Simulation summary

* hexagonal NpCuGe in P6$_3$/mmc: DFT (r2SCAN) total magnetic moment per atom 1.34 μ_B/atom